First-principles data

Within r2SCAN+rVV10, the etch step *ZrCl2 + HCl(g) → *ZrCl2-Cl + H (on 1 O), where Cl is shared with Zr (HCl splitting its H-Cl bond; once the site has reacted with 2 HCl) on bare (001)-oriented monoclinic ZrO2 surface (A_cell = 1.07 nm²) (remark: the surface is metastable, as it has a lower form) is found to have a product Zr-Cl bond length (new bond) of 2.79 angstrom.

An In atom (bonded to 6 O; 3.90 Å from the defect) at an O vacancy with one H 2.4 Å away (charge -1; as H on metal; the missing O was bonded to 1 In and 2 Ga; the metals nearest to the vacant site are Ga at 1.3 Å, In at 1.9 Å, Ga at 2.2 Å, Ga at 3.6 Å and In at 3.6 Å) in amorphous InGaO_x (In/Ga = 1/1) was studied in DFT (r2SCAN) (remark: not checked against measurements; a learned potential made the glass; metals trap two of the electrons, and in HSE06 such forms are almost never as stable as charge +1; without the cell's charged background, about 0.2 eV higher per unit of positive charge; with the core hole its sign may differ), where its initial-state In 1s core-level shift (CLS) from the mean In binding energy in the defect-free film equals -0.11 eV and its In 1s binding energy shift in the initial-state approximation, relative to the same atom without the defect equals 0.07 eV.